| crystal | system | method | remark | result |
|---|---|---|---|---|
| non-crystalline InGaZnO4 | O atom (bonded to 3 In at 2.07 to 2.17 Å), pristine structure from quench run 8 | HSE06 on r²SCAN geometries | such values missed their lab check; a learned potential made the glass | quadrupole coupling C_Q of ¹⁷O 3.23 MHz |
| gas-phase reaction Mg(vinyl)Cl → MgCl + vinyl | - | CCSD(T)//PBE0-D3(BJ) | not checked against measurements | bond dissociation enthalpy at 298 K 298.0 kJ/mol |
| product complex for the gas-phase abstraction reaction TaCl5 + CH3 → TaCl4 + CH3Cl | spin-1/2 state | r²SCAN-D4//ωB97X-D3(BJ) | not checked against measurements; strong spin-orbit coupling is left out | enthalpy at 298 K relative to the separated reactants -0.8 kJ/mol |
| clean cobalt (0001) surface | ordered monolayer of the amine C8H19N (R-NH2 → RNH2*, R = octyl) | optB88-vdW on rev-vdW-DF2 geometries | not checked against measurements; a small difference, which magnifies errors | reaction energy per added molecule (on going from 3.81 to 4.76 per nm², negative if favourable) -1.5 eV; reaction energy per added molecule (on going from 4.76 to 5.44 per nm², negative if favourable) -1.1 eV |
| interstitial C at the asymmetric 33.6° grain boundary (-2 -13 5)/(-3 -3 2) (Σ33) in bcc Mo | site ranked 72 of 76 from the most stable by a learned potential, 0.72 solute atoms per nm² | PBEsol + Landauer transport | the same calculation in r2SCAN missed its lab check on pure metals' clean boundaries | specific resistance added to the clean boundary's 0.023 fΩ m²; specific resistance 0.836 fΩ m²; mean electron reflection probability (incident from the (-2 -13 5) grain) 51.6 %; mean electron reflection probability (incident from the (-3 -3 2) grain) 50.8 %; Landauer conductance per area 0.6122 ×10¹⁵ S/m² |
| the reaction CH3CH(CH3)OH* → CH3CH(CH3)O* + H* on Ru(0001) precovered with 1.9 (EtCp) per nm² | 1.59 nm² cell | rev-vdW-DF2 | this method missed its lab check on clean surfaces' barriers; the clean surface's cell may differ in width | energy of the transition state less that on the clean surface, both relative to the gas -0.08 eV |
| hydroxylated m-ZrO2(-111) slab carrying 4.5 bridging OH per nm² | reaction O-H* + Hf(NMe2)4 → O-Hf(NMe2)3* + HNMe2 (Hf(NMe2)4 = tetrakis(dimethylamido)hafnium) at a full inhibitor layer of butanethiol (bound by BuSH + OH* → C4H9S* + H2O; 3.0 per nm²), in-plane cell area 1.33 nm² | r²SCAN+rVV10 | not checked against measurements | transition-state energy (relative to the separated reactants) 0.25 eV; activation barrier (from the adsorbed state) 1.26 eV; shift of the transition-state energy by the inhibitor (inhibited less uninhibited surface, each at its best site) 2.73 eV; reaction energy (from the separated reactants to the adsorbed products) -0.67 eV; reaction energy (from the separated reactants to the separated products) -0.58 eV |
| amorphous In-Ga-Zn-O (In:Ga:Zn = 2:1:2) | Zn atom (bonded to 4 O; 3.66 Å from the defect) at an O vacancy (charge 0; the missing O was bonded to 2 In and 2 Zn; nearest metals Zn at 1.6 Å, Zn at 1.7 Å, In at 1.9 Å, In at 2.6 Å and Ga at 3.4 Å) | HSE06 on r²SCAN geometries | such values missed their lab check; a learned potential made the glass; the sign means little, as η is near 1 | quadrupole coupling C_Q of ⁶⁷Zn -27.5 MHz |